When CuHgPO4 (C2/m) is calculated with r2SCAN, the energy above hull is 21 meV/atom, the cohesive energy is 4.24 eV/atom, the density is 6.18 g/cm³ and the formation energy with spin-orbit coupling is -1.503 eV/atom.
We ran r2SCAN on La3Rh2Cu4 (C2/m) and found that its field gradient Vzz (Rh) is 7.83 ×10²¹ V/m² and its field gradient's asymmetry (Rh) is 0.59.